Computed values

crystal; symmetry; case; theory; remark; result
AgSe₂Y; P4̄2₁m; (1 0 0) surface, thickness t = 16.6 Å; r²SCAN; -; VBM depth below vacuum 6.0 eV
Pd4BiAs3; Imm2; (010) surface, 6.0 Å film; r2SCAN+SOC; -; DOS near EF (about ±0.2 eV) 0.603 states/eV per atom
Mg2VI6; P-31m; -; PET-OMat-S+D3(BJ) (machine-learned potential); -; "elastic stiffness constant C44 4.95 GPa; Hill-averaged Poisson ratio 0.257"
Nb5WC3; P3m1; Mo substituting for W, 1 in 4; r²SCAN; -; ΔE_sub -0.1 eV
CaIn₅Zn; P4/mmm; Pb_In (12-fold site), 1-in-20 replacement; r2SCAN+rVV10+SOC; doubtful: it includes the strain energy of another functional's geometry; ΔE_sub 0.1 eV
ordered Sb₂S₀.₅Te₂.₅; Cm; isolated sheet, layer number N = 1; GW (G0W0 from r2SCAN); -; computed bandgap energy 1.2 eV
AlCoHfIr; F4̄3m; (1 1 0) surface, thickness t = 4.3 Å; vdW-DF-cx; -; "DOS near EF (about ±0.2 eV) 0.555 states/eV per atom; max. atomic spin moment ms 0.000 μ_B"
tetragonal CsO₄Tc; -; (1 0 0) surface, thickness t = 9.0 Å; SOGGA; -; VBM depth below vacuum 7.1 eV
CdSe₂Tl₂; Pbam; -; r²SCAN; -; θD from the mean sound velocity 90.56 K
ordered Cd₀.₈Hg₀.₂Se₀.₂Te₀.₈; Cm; -; HSE06; -; computed bandgap energy 1.0 eV
AgCu₂Pt; R3̄m; -; PBEsol; -; volume 14 Å3/atom
ordered Mg₀.₅Zn₀.₅SiO₃; C2/c; -; HSE12; doubtful; hole eff. mass (directional harmonic avg.) 5.138 m_e
Au₂SbSn₂; Cmc2₁; (0 1 0) surface, thickness t = 18.8 Å; PBEsol; -; DOS near EF (about ±0.2 eV) 0.422 states/eV per atom
AlMgRh₂; Fm3̄m; -; MACE-MPA-0 (machine-learned potential); -; volume 14 Å3/atom
In2PAs; Cm; Si substituting for In (site 1 of 8), 1 in 16; r²SCAN; -; "computed widest band gap in the vicinity of the Fermi level 0.484 eV; computed highest occupied to lowest unoccupied eigenvalue gap 0.000 eV"
GaN₆Sc₅; C2/m; v_Sc⁰ (site 3 of 3), 36 atoms per supercell, pure elements as reference; PET-OMat-S (machine-learned potential); -; energy of formation 8.7 eV